{"compound": "bare Ir(111)", "system": "surface Ir atom (bonded to 9 Ir, and to N of the adsorbate; level with the adsorbate-free surface's top heavy atom; one of 3 alike) beside the adsorbed product of the step N2H4 → NHNH2* + H* (N2H4 dissociates at a bond to H), coverage 0.98 per nm²", "method": "r²SCAN on r²SCAN+rVV10 geometries", "remark": "the product may have lower forms", "net Bader charge of the iridium atom in the ground state [e]": 0.11, "final-state partial charge on Ir from Bader analysis, including the charge of the core hole [e]": -0.05}
{"compound": "Cu", "space_group": "Fm-3m", "system": "Hf on Cu's site at the top of the slip by 1/6[11-2] on (111)", "method": "r²SCAN", "remark": "not checked against measurements", "E_seg at the site nearest the fault plane, negative for binding [eV]": -0.120, "change in fault energy per 1% of sites, estimated for a dilute random solid solution [mJ/m²]": -6.6}
{"compound": "the gas-phase dissociation TaO(NH2)3⁻ → TaO(NH2)2 + NH2⁻", "method": "ωB97M-V//ωB97X-D3(BJ)", "remark": "not checked against measurements; the ion is at best metastable; a dipole-bound anion wouldn't show in this basis", "ΔE of dissociation at 0 K [eV]": 3.48}
{"compound": "alpha-quartz SiO2", "space_group": "P3221, #154", "system": "sulfur-on-oxygen substitution, charge +2, atom: O with 1 S at 1.78 Å and 2 Si at 1.80 to 1.86 Å, 1.8 Å from the defect", "method": "r²SCAN ΔSCF", "remark": "such values missed their lab check; metastable, as the same atoms form a lower defect", "initial-state contribution to the O 1s core-level shift relative to the perfect crystal [eV]": 5.27}
{"compound": "corundum-type Ga2O3", "system": "platinum-on-gallium substitution", "method": "DD-RSH-CAM", "remark": "a lower state may be missing", "no-phonon line energy for hole trapping by the defect in charge state 0 [eV]": 4.50, "relaxation energy E_rel (hole capture, initial charge 0) [eV]": 1.58, "⟨ħω⟩ (h⁺ capture, initial q = 0) [meV]": 64, "lower bound on the electron–phonon coupling strength (Huang–Rhys S) for hole capture at defect charge 0": 24.7, "classical activation barrier to radiationless hole capture at a centre of charge 0 [eV]": 1.34, "peak emission energy E_em for hole capture at charge 0 (if radiative) [eV]": 2.92}
{"compound": "hydroxylated alpha-Al2O3 (0001) carrying 15.3 × 10¹⁴ bridging OH/cm²", "system": "band of the O-H stretch of hydrogen-bonded OH bonded to two Al (one mode per cell) at the reacting site after the step O-H* + MoOCl4 → O-MoOCl3* + HCl, 1.4 nm² surface cell", "method": "GGA-PBEsol", "remark": "such values missed their lab check in r2SCAN+rVV10; the product may have lower forms", "harm. freq. [cm^-1]": 3514}
{"compound": "non-crystalline InGaZnO4 formed by cooling at 270 kelvin per picosecond", "system": "O atom (bonded to 1 In, 1 Ga and 1 Zn at 1.82 to 2.04 Å), quenched, defect-free, sample ID 6", "method": "r²SCAN", "remark": "such values missed their lab check; a learned potential made the glass", "electric quadrupole coupling constant C_Q of the O-17 nucleus [MHz]": 5.24, "electric-field-gradient (EFG) asymmetry η": 0.27}
{"compound": "W replacing Co at the Σ11 (113)[1-10] STGB in fluorite-structure CoSi2", "system": "one segregated atom for every 0.94 nm² of boundary", "method": "r²SCAN", "remark": "not checked against measurements", "solute binding energy at the most stable site relative to a substitutional site in bulk CoSi2, negative if bound [eV]": -1.88}
{"compound": "HF2⁻-induced Ge–Ge cleavage of Ge(OH)3-GeH3 in water (cluster model for Ge)", "system": "1 M etchant, 3 more waters treated explicitly, associative channel", "method": "ωB97M-V/C-PCM//B3LYP-D4", "remark": "this method missed its lab check", "reactant-complex free energy at 25 °C, referenced to the free reactants [kJ/mol]": 10.3, "G(TS1) − G(separated reactants) for Ge–F formation at 25 °C [kJ/mol]": 39.8, "G_rel of the 1st intermediate (adduct, T = 25 °C, referenced to separated reactants) [kJ/mol]": 17.7, "ΔG(separated reactants → TS2) for Ge–Ge bond cleavage at 25 °C [kJ/mol]": 122.6, "relative free energy of the bond-cleaved second intermediate bearing a new group on its center (25 °C, sum of isolated reactants set to zero) [kJ/mol]": 125.8, "G(TS3, H transfer) − G(isolated reactants) at 25 °C [kJ/mol]": 122.8}
{"compound": "amorphous In-Ga oxide (In:Ga = 1:2)", "system": "O atom (bonded to 2 In and 2 Ga at 1.96 to 2.18 Å), defect-free, quenched sample 1", "method": "r²SCAN with semicore states", "remark": "such values missed their lab check; a learned potential made the glass", "electric quadrupole coupling constant C_Q of the O-17 nucleus [MHz]": -3.30}
{"compound": "amorphous In-Zn oxide (In:Zn = 1:5)", "system": "Zn atom (bonded to 4 O at 1.92 to 2.01 Å), defect-free, quenched sample 2", "method": "r²SCAN with semicore states", "remark": "such values missed their lab check; a learned potential made the glass", "⁶⁷Zn quadrupolar coupling constant C_Q [MHz]": -9.7}
{"compound": "a 2-atom Co cluster on bare TiC(100)", "system": "lowest form found, unreacted with the surface", "method": "r²SCAN+rVV10", "remark": "this method missed its lab check; the reference is hcp Co, though this method puts fcc lower", "formation energy per atom with respect to bulk metal [eV]": 1.49}